DFT results

Formula; Space group; Case; Functional; Remark; Principal ²⁹Si hyperfine value (smallest in size) [MHz]; Principal ²⁹Si hyperfine value (middle in size) [MHz]; Principal ²⁹Si hyperfine value (largest in size) [MHz]
4H-SiC; P63mc; interstitial N next to interstitial O, 4H polytype, charge +2, spin 1/2, about Cs symmetry, nucleus: Si with 1 N at 1.68 Å, 1 O at 1.74 Å and 2 C at 1.77 Å, 1.68 Å from the atom with the most spin; HSE06 hybrid DFT; the isotropic part lacks core polarization; 19.3; 20.6; 20.8
β-silicon nitride; -; phosphorus on the nitrogen site, charge +1, spin 1/2, on the N site with 3 Si at a mean 1.73 Å, about C3h symmetry, nucleus: Si with 3 N at 1.70 to 1.71 Å and 1 P at 2.12 Å, 2.12 Å from the atom with the most spin, mean of 3 alike; HSE06 hybrid DFT; "this charge is never the stable one; the isotropic part lacks core polarization"; 19.0; 19.9; 22.9
diamond cubic silicon; Fd-3m, cubic; substitutional boron neighboring substitutional gallium, charge -1, spin 1/2, about C3v symmetry, nucleus: Si with 4 Si at 2.36 to 2.37 Å, 5.77 Å from the atom with the most spin, mean of 3 alike; HSE06 hybrid DFT; "probably depends on the cell's size; the isotropic part lacks core polarization"; -1.14; -1.42; -5.68
sinoite (disilicon dinitride oxide); -; missing silicon atom, charge +1, spin 1/2, about C1 symmetry, nucleus: Si with 1 O at 1.62 Å and 3 N at 1.71 to 1.74 Å, 3.49 Å from the atom with the most spin; HSE06 hybrid DFT; "the state is in doubt; the isotropic part lacks core polarization"; 6.54; 7.31; 7.64
alpha-quartz SiO2; P3221; Al on Si's site next to interstitial H, charge -1, spin 1/2, about C1 symmetry, nucleus: Si with 4 O at 1.57 to 1.63 Å, 3.52 Å from the atom with the most spin; HSE06 hybrid DFT; "this charge is never the stable one; the isotropic part lacks core polarization"; -5.28; -5.90; -7.74
zinc-blende Si0.5Ge0.5; F-43m, cubic; missing silicon atom neighboring hydrogen in an interstitial position, an ordered alloy, charge -1, spin 1, about C3v symmetry, nucleus: Si with 4 Ge at 2.40 to 2.43 Å, 2.43 Å from the atom with the most spin, mean of 6 alike; HSE06 hybrid DFT; the isotropic part lacks core polarization; -10.7; -11.7; -20.3